HSEsol gives LiAgSO4 (I-4) a calculated bandgap of 4.60 eV. MS-B86bl gives a neutral titanium-on-tantalum antisite defect (Ti_Ta) in Ti5TaSb2 (P-4m2) (32-atom cell, from the pure elements) (remark: doubtful: it includes the strain energy of another functional's geometry) a defect formation energy of -0.43 eV.